Calculated properties

Calculations on the Mo_Bi^{0} defect in MoBiF6 (space group R-3) (periodic cell with 32 atoms) with DFT-PBEsol yield a total spin magnetic moment of the cell of 15 Bohr magnetons and a maximum local spin moment of 2.000 Bohr magnetons. Calculations on the O_Cl defect (site 1 of 2) in Rb2VF2Cl4 (space group C2/m) (1 of 16 replaced) with DFT-PBEsol yield a total spin magnetic moment of the cell of 3 Bohr magnetons and a maximum local spin moment of 0.761 Bohr magnetons. Calculations on the Al_Ir defect in Cs2IrF2Br4 (space group C2/m) (1 of 4 replaced) with vdW-DF2 yield a total spin magnetic moment of the cell of 3.99 Bohr magnetons and a maximum local spin moment of 0.839 Bohr magnetons. With DFT-r2SCAN, we obtain for the Zr_Al^{0} defect (site 1 of 2) in PbAl2ZrO6 (space group R3) (periodic cell with 70 atoms) a total spin magnetic moment of the cell of 1 Bohr magnetons and a maximum local spin moment of 0.180 Bohr magnetons.